When orthorhombic Mg3Zr5 (Pmm2) is calculated with DFT (r2SCAN), the bulk elastic modulus is 68 GPa.